Simulation summary

PBEsol run on Ca3Cu2Ni2As4 in P-3m1, La substituting for Ca (next to 6 As and 6 Cu), 1 in 9 finished: energy of substitution = -0.40 eV
BEEF-vdW run on silver indium selenide in R-3m, point defect Sr_In, 1 in every 7 substituted (remark: doubtful: it includes the strain energy of another functional's geometry) finished: energy of substitution = -2.67 eV
PBEsol run on Mn4RuCo3 intermetallic in Pmmm, point defect Zn_Co (site 1 of 2), 1 in every 12 substituted finished: energy of substitution = 0.35 eV
r²SCAN+rVV10 run on Co2Al5 intermetallic in P63/mmc, point defect Ag_Co (12-fold site), 1 in every 8 substituted finished: energy of substitution = 2.01 eV
SevenNet-l3i5 (machine-learned potential) run on V2CuAl intermetallic in P4/mmm, point defect Ni_Cu, 1 in every 8 substituted finished: energy of substitution = -0.57 eV
r²SCAN+SOC run on chalcopyrite cadmium germanium arsenide, point defect Sb_Ge, 1 in every 10 substituted (remark: doubtful: it includes the strain energy of another functional's geometry) finished: energy of substitution = 1.14 eV
PET-OMAD-S (machine-learned potential) run on Ti2TaB6 (titanium tantalum boride) in P6/mmm, point defect C_B, 1 in every 18 substituted finished: energy of substitution = 1.67 eV
r2SCAN run on Ag2SeO3 in P21/c, Ga substituting for Se, 1 in 8 finished: energy of substitution = -0.54 eV
r2SCAN run on Hf2MoRu intermetallic in P4/mmm, point defect Mn_Ru, 1 in every 8 substituted finished: energy of substitution = 1.97 eV
BEEF-vdW run on BaCu intermetallic in R-3m, point defect Y_Ba, 1 in every 14 substituted (remark: doubtful: it includes the strain energy of another functional's geometry) finished: energy of substitution = 0.51 eV
optB88-vdW run on 4Hc-tantalum diselenide, point defect Ag_Ta (site 1 of 2), 1 in every 12 substituted (remark: doubtful: it includes the strain energy of another functional's geometry) finished: energy of substitution = 3.43 eV
LDA run on wurtzite indium phosphide, point defect Ni_In, 1 in every 18 substituted (remark: doubtful: it includes the strain energy of another functional's geometry) finished: energy of substitution = 1.46 eV
PBEsol run on Sn6GeSi5 in Pm, point defect Sb_Sn (site 3 of 6), 1 in every 12 substituted finished: energy of substitution = 0.31 eV
SOGGA run on Ti6Ga2N (titanium gallium nitride) in P4/mmm, point defect Si_Ga, 1 in every 8 substituted (remark: doubtful: it includes the strain energy of another functional's geometry) finished: energy of substitution = -0.45 eV
rev-vdW-DF2 run on NbMoSe2Te2 in P-6m2, Fe substituting for Nb, 1 in 4 finished: energy of substitution = 1.79 eV
r²SCAN+D3(BJ) run on Sn3PtS5Se3 in Pm, point defect Te_S (site 1 of 5), 1 in every 10 substituted finished: energy of substitution = 0.91 eV
LAK run on Mg8SiGe3 in Pm-3m, point defect P_Ge, 1 in every 6 substituted (remark: doubtful: it includes the strain energy of another functional's geometry) finished: energy of substitution = -0.34 eV
vdW-DF3-opt1 run on BaAu in Pnma, Zn substituting for Au, 1 in 16 (remark: doubtful: it includes the strain energy of another functional's geometry) finished: energy of substitution = 1.10 eV
OFR2 run on MgY3O (magnesium yttrium oxide) in R-3m, point defect Pb_Mg, 1 in every 7 substituted (remark: doubtful: it includes the strain energy of another functional's geometry) finished: energy of substitution = -1.39 eV
HSE06 run on Sc3BSn in R-3m, point defect Sb_Sn, 1 in every 7 substituted (remark: doubtful: it includes the strain energy of another functional's geometry) finished: energy of substitution = -0.43 eV
PBEsol run on potassium perrhenate in C2/c, point defect Cs_K, 1 in every 4 substituted finished: energy of substitution = 0.10 eV
PBEsol run on Rb2ZrClBr5 in I4mm, point defect S_Cl, 1 in every 4 substituted (remark: doubtful: the cell's symmetry or starting geometry may have kept it from a lower structure) finished: energy of substitution = 2.96 eV
vdW-DF-cx run on β-As2Te3 in R-3m, Ag substituting for As, 1 in 14 (remark: doubtful: it includes the strain energy of another functional's geometry) finished: energy of substitution = 0.55 eV
HSE06 run on rocksalt titanium carbide in Fm-3m, point defect Ca_Ti, 1 in every 16 substituted finished: energy of substitution = 6.70 eV
r²SCAN-L run on Nb2V2C3 (niobium vanadium carbide) in R3m, point defect B_C (site 1 of 3), 1 in every 12 substituted (remark: doubtful: it includes the strain energy of another functional's geometry) finished: energy of substitution = 0.45 eV
optB86b-vdW run on ScHfPd6 intermetallic in P4/mmm, point defect Au_Pd (next to 4 Hf and 8 Pd), 1 in every 24 substituted (remark: doubtful: it includes the strain energy of another functional's geometry) finished: energy of substitution = 0.23 eV
SevenNet-0 (machine-learned potential) run on AgGeTaO5 in C2/c, Mg substituting for Ag, 1 in 4 finished: energy of substitution = -3.63 eV
BLYP run on delta′-dititanium nitride, point defect Sr_Ti, 1 in every 20 substituted (remark: doubtful: it includes the strain energy of another functional's geometry) finished: energy of substitution = 3.59 eV
PBEsol run on CdZn5S3Se3 in Cm, point defect Al_Zn (site 3 of 5), 1 in every 15 substituted finished: energy of substitution = 0.85 eV
rSCAN run on β-PbO2 in P42/mnm, Rh substituting for Pb, 1 in 8 (remark: doubtful: it includes the strain energy of another functional's geometry) finished: energy of substitution = 0.97 eV
r²SCAN+rVV10 run on τ-manganese aluminum in P4/mmm, point defect Ga_Al, 1 in every 16 substituted (remark: doubtful: it includes the strain energy of another functional's geometry) finished: energy of substitution = 0.17 eV
SOGGA run on stannite-type Cu2HgSnSe4, point defect Zn_Cu, 1 in every 8 substituted (remark: doubtful: it includes the strain energy of another functional's geometry) finished: energy of substitution = -0.30 eV